Calculated properties

With DFT-r2SCAN, we obtain for Fe2Pt3Ni3 (P4mm) a density of states within about 0.2 eV of the Fermi energy of 0.646 states/eV per atom, a spin polarization P close to the Fermi level of -48.17 % and a largest local magnetic moment (spin contribution) of 3.340 μ_B. With PBE+D3(BJ), we obtain for ordered WS₀.₅Se₁.₅ (Pmn2₁) (-2.25% biaxial strain in the (001) plane) (remark: doubtful) an average high-frequency dielectric constant of 12.78 and a n_avg (long-wavelength limit, mean over directions) of 3.574.